[Boltzmann equation in r²SCAN] MgHgSi2P4 (#82): share of the lattice thermal conductivity that is tunnelling between modes at 300 K by the Boltzmann equation in r2SCAN = 1.66 %, ratio of the best direction's lattice thermal conductivity to the worst's at 300 K by the Boltzmann equation in r2SCAN = 1.07, lattice thermal conductivity in its worst direction at 300 K by the Boltzmann equation in r2SCAN = 6.90 W/(m K), mean width of the phonons, as a share of their frequency, at 300 K by the Boltzmann equation in r2SCAN = 1.20 %, mean lattice thermal conductivity at 300 K by the Boltzmann equation in r2SCAN = 7.24 W/(m K)
[Boltzmann equation in r²SCAN+rVV10] ZnIn2Se4 (I-4): share of the lattice thermal conductivity that is tunnelling between modes at 300 K by the Boltzmann equation in r2SCAN = 1.32 %, ratio of the best direction's lattice thermal conductivity to the worst's at 300 K by the Boltzmann equation in r2SCAN = 1.08, lattice thermal conductivity in its worst direction at 300 K by the Boltzmann equation in r2SCAN = 4.74 W/(m K), mean width of the phonons, as a share of their frequency, at 300 K by the Boltzmann equation in r2SCAN = 0.88 %, mean lattice thermal conductivity at 300 K by the Boltzmann equation in r2SCAN = 4.88 W/(m K), mean lattice thermal conductivity in r2SCAN with dispersion forces at 300 K in grains of 20 nm = 1.47 W/(m K)
[Boltzmann equation in r²SCAN] Sc3AlO6 (#148): share of the lattice thermal conductivity that is tunnelling between modes at 300 K by the Boltzmann equation in r2SCAN = 4.49 %, ratio of the best direction's lattice thermal conductivity to the worst's at 300 K by the Boltzmann equation in r2SCAN = 1.13, lattice thermal conductivity in r2SCAN at 300 K in the worst direction = 16.1 W/(m K), mean width of the phonons, as a share of their frequency, at 300 K by the Boltzmann equation in r2SCAN = 1.11 %, mean lattice thermal conductivity at 300 K by the Boltzmann equation in r2SCAN = 17.51 W/(m K)
[Boltzmann equation in r²SCAN] ZnGaAsS (R3m): share of the lattice thermal conductivity that is tunnelling between modes at 300 K by the Boltzmann equation in r2SCAN = 0.54 %, ratio of the best direction's lattice thermal conductivity to the worst's at 300 K by the Boltzmann equation in r2SCAN = 1.02, lattice thermal conductivity in its worst direction at 300 K by the Boltzmann equation in r2SCAN = 19.96 W/(m K), mean width of the phonons, as a share of their frequency, at 300 K by the Boltzmann equation in r2SCAN = 1.42 %, mean lattice thermal conductivity at 300 K by the Boltzmann equation in r2SCAN = 20.25 W/(m K), mean lattice thermal conductivity in r2SCAN at 300 K in grains of 20 nm = 3.82 W/(m K)
[Boltzmann equation in r²SCAN+rVV10] RbInTe2 (#140): share of the lattice thermal conductivity that is tunnelling between modes at 300 K by the Boltzmann equation in r2SCAN = 4.62 %, ratio of the best direction's lattice thermal conductivity to the worst's at 300 K by the Boltzmann equation in r2SCAN = 2.35, lattice thermal conductivity in its worst direction at 300 K by the Boltzmann equation in r2SCAN = 1.01 W/(m K), mean width of the phonons, as a share of their frequency, at 300 K by the Boltzmann equation in r2SCAN = 2.07 %, mean lattice thermal conductivity in r2SCAN with dispersion forces at 300 K = 1.46 W/(m K)
[Boltzmann equation in r²SCAN] Al2Si2O7 (#15): share of the lattice thermal conductivity that is tunnelling between modes at 300 K by the Boltzmann equation in r2SCAN = 2.49 %, ratio of the best direction's lattice thermal conductivity to the worst's at 300 K by the Boltzmann equation in r2SCAN = 1.20, lattice thermal conductivity in its worst direction at 300 K by the Boltzmann equation in r2SCAN = 20.09 W/(m K), mean width of the phonons, as a share of their frequency, at 300 K by the Boltzmann equation in r2SCAN = 0.74 %, mean lattice thermal conductivity in r2SCAN at 300 K = 21.81 W/(m K)
[Boltzmann equation in r²SCAN+rVV10] SrMgCl4 (#88): share of the lattice thermal conductivity that is tunnelling between modes at 300 K by the Boltzmann equation in r2SCAN = 22.00 %, ratio of the lattice thermal conductivity in r2SCAN with dispersion forces at 300 K in the best direction to that in the worst = 1.13, lattice thermal conductivity in r2SCAN with dispersion forces at 300 K in the worst direction = 1.14 W/(m K), mean width of the phonons, as a share of their frequency, in r2SCAN with dispersion forces at 300 K = 4.3 %, mean lattice thermal conductivity at 300 K by the Boltzmann equation in r2SCAN = 1.23 W/(m K)
[Boltzmann equation in r²SCAN+rVV10] AlS (#194): share of the lattice thermal conductivity that is tunnelling between modes at 300 K by the Boltzmann equation in r2SCAN = 0.00 %, ratio of the lattice thermal conductivity in r2SCAN with dispersion forces at 300 K in the best direction to that in the worst = 19.0, lattice thermal conductivity in its worst direction at 300 K by the Boltzmann equation in r2SCAN = 3.05 W/(m K), mean width of the phonons, as a share of their frequency, in r2SCAN with dispersion forces at 300 K = 0.6 %, mean lattice thermal conductivity at 300 K by the Boltzmann equation in r2SCAN = 39.62 W/(m K)